First-principles data

gaseous HfH(NMe2)3⁻, doublet, anion of: tris(dimethylamido)hydridohafnium; ωB97X-D3(BJ) (remark: more diffuse functions might bind the anion more; the ion is at best metastable); maximum N-Hf-N angle 117 degrees
gaseous HfH(NMe2)3⁺, doublet, cation of: tris(dimethylamido)hydridohafnium; ωB97X-D3(BJ); maximum N-Hf-N angle 116 degrees